Calculated properties

O_i near the a-SiO2/a-InGaZnO4 interface, distance to interface 1 = 3.7 Å, in a-InGaZnO4, CN(O) = 1 at q = +2, CN(Ga) = 2 and CN(In) = 1 at q = -2 by hybrid DFT (HSE06) (remark: one site in one model; the glass itself may hold the carrier; includes a wider rearrangement of the stack; the defect moves or rebonds away from this site; not converged with the cell's size; its depth differs with its charge; this method missed its lab check) => (+2/0) charge transition level above the VBM of amorphous InGaZnO4 1.65 eV, thermodynamic transition level (+2/0), energy below the conduction band minimum of amorphous InGaZnO4 0.98 eV, (+2/0) charge transition level above the VBM of amorphous SiO2 2.02 eV, thermodynamic transition level (+2/0), energy below the conduction band minimum of amorphous SiO2 5.45 eV, (0/-2) charge transition level above the VBM of amorphous InGaZnO4 1.99 eV, thermodynamic transition level (0/-2), energy below the conduction band minimum of amorphous InGaZnO4 0.63 eV